Computed values

[HSE06 with spin–orbit coupling] Ca₁₁Si₄O₁₈S (space group I4/mmm, No. 139), valence-band holes (remark: The holes are so heavy that they may hop rather than move in bands, which the calculation assumes): S at carrier concentration 1e+18 cm⁻³ and T = 300 K = 756 μV/K, S at carrier concentration 1e+19 cm⁻³ and T = 300 K = 558 μV/K, S at carrier concentration 1e+20 cm⁻³ and T = 300 K = 359 μV/K, S at carrier concentration 1e+21 cm⁻³ and T = 300 K = 159 μV/K
[r²SCAN with spin–orbit coupling] Pb₃SnTe₄ (space group Pm3̄m, No. 221), valence-band holes (remark: The undoped crystal's own electrons and holes change the coefficient by 10 μV/K or more up to 10¹⁹ per cm³ at 300 K, up to 10²⁰ at 600 K and up to 10²⁰ at 900 K, and the second set's often at heavier doping and lower temperature too. Those values, of which some even have their sign reversed, hang on the overlap, and on giving electrons and holes the same relaxation time. r2SCAN can close a real gap. HSE06 gives these bands no gap): S at carrier concentration 1e+18 cm⁻³ and T = 300 K = 9 μV/K
[HSE06 with spin–orbit coupling] Mg2V2O7 (space group P-1), holes (remark: The holes are so heavy that they may hop rather than move in bands, which the calculation assumes): S at carrier concentration 1e+18 cm⁻³ and T = 300 K = 715 μV/K, S at carrier concentration 1e+19 cm⁻³ and T = 300 K = 517 μV/K, S at carrier concentration 1e+20 cm⁻³ and T = 300 K = 324 μV/K, S at carrier concentration 1e+21 cm⁻³ and T = 300 K = 151 μV/K
[HSE06 with spin–orbit coupling] AgCu₂SbSe₄ (space group I4̄2m, No. 121), mobile electrons: S at carrier concentration 1e+18 cm⁻³ and T = 300 K = -157 μV/K, S at carrier concentration 1e+19 cm⁻³ and T = 300 K = -68 μV/K, S at carrier concentration 1e+20 cm⁻³ and T = 300 K = -64 μV/K
[r²SCAN with spin–orbit coupling] LaTe₂ (space group P4/nmm, No. 129), valence-band holes (remark: The undoped crystal's own electrons and holes change the coefficient by 10 μV/K or more up to 10²⁰ per cm³ at 300 K, up to 10²¹ at 600 K and up to 10²¹ at 900 K, and the second set's often at heavier doping and lower temperature too. Those values hang on the overlap, and on giving electrons and holes the same relaxation time. r2SCAN can close a real gap): S at carrier concentration 1e+20 cm⁻³ and T = 300 K = 1 μV/K
[HSE06 with spin–orbit coupling] ε-Bi₂O₃, mobile electrons: S at carrier concentration 1e+21 cm⁻³ and T = 300 K = -35 μV/K
[HSE06 with spin–orbit coupling] Sb₂O₅ (space group C2/c, No. 15), valence-band holes: S at carrier concentration 1e+18 cm⁻³ and T = 300 K = 697 μV/K, S at carrier concentration 1e+19 cm⁻³ and T = 300 K = 499 μV/K, S at carrier concentration 1e+20 cm⁻³ and T = 300 K = 306 μV/K, S at carrier concentration 1e+21 cm⁻³ and T = 300 K = 148 μV/K
[HSE06 with spin–orbit coupling] Nb₅Ga₁₃ (space group Cmmm, No. 65), mobile electrons: S at carrier concentration 1e+21 cm⁻³ and T = 300 K = 9 μV/K
[HSE06 with spin–orbit coupling] MgHfF₆ (space group Fm3̄m, No. 225), mobile electrons: S at carrier concentration 1e+18 cm⁻³ and T = 300 K = -435 μV/K, S at carrier concentration 1e+19 cm⁻³ and T = 300 K = -240 μV/K, S at carrier concentration 1e+20 cm⁻³ and T = 300 K = -71 μV/K, S at carrier concentration 1e+21 cm⁻³ and T = 300 K = -54 μV/K
[HSE06 with spin–orbit coupling] Zn₂InGaO₅ (space group P6₃/mmc, No. 194), mobile electrons: S at carrier concentration 1e+20 cm⁻³ and T = 300 K = -36 μV/K
[r²SCAN with spin–orbit coupling] Ba₄Bi₂O (space group P2₁/m, No. 11), mobile electrons (remark: The undoped crystal's own electrons and holes change the coefficient by 10 μV/K or more up to 10¹⁹ per cm³ at 900 K, and the second set's often at heavier doping and lower temperature too. Those values hang on the gap, and on giving electrons and holes the same relaxation time. r2SCAN usually makes a gap too narrow. HSE06 gives these bands a gap of 0.61 eV): S at carrier concentration 1e+21 cm⁻³ and T = 300 K = -18 μV/K
[HSE06 with spin–orbit coupling] Ca₃(BO₃)P (space group P6₃/mmc, No. 194), valence-band holes: S at carrier concentration 1e+18 cm⁻³ and T = 300 K = 769 μV/K, S at carrier concentration 1e+19 cm⁻³ and T = 300 K = 571 μV/K, S at carrier concentration 1e+20 cm⁻³ and T = 300 K = 376 μV/K, S at carrier concentration 1e+21 cm⁻³ and T = 300 K = 186 μV/K
[HSE06 with spin–orbit coupling] SrO₂ (space group I4/mmm, No. 139), mobile electrons: S at carrier concentration 1e+18 cm⁻³ and T = 300 K = -445 μV/K, S at carrier concentration 1e+19 cm⁻³ and T = 300 K = -251 μV/K, S at carrier concentration 1e+20 cm⁻³ and T = 300 K = -90 μV/K
[r²SCAN with spin–orbit coupling] MgSb₂O₆ (space group P4₂/mnm, No. 136), valence-band holes: S at carrier concentration 1e+21 cm⁻³ and T = 300 K = 48 μV/K
[HSE06 with spin–orbit coupling] CaSb₄Te₇ (space group P3̄m1, No. 164), valence-band holes: S at carrier concentration 1e+21 cm⁻³ and T = 300 K = 8 μV/K
[HSE06 with spin–orbit coupling] FeAl₃ (space group P4₂/mnm, No. 136), mobile electrons: S at carrier concentration 1e+18 cm⁻³ and T = 300 K = -534 μV/K, S at carrier concentration 1e+19 cm⁻³ and T = 300 K = -337 μV/K, S at carrier concentration 1e+20 cm⁻³ and T = 300 K = -159 μV/K, S at carrier concentration 1e+21 cm⁻³ and T = 300 K = -57 μV/K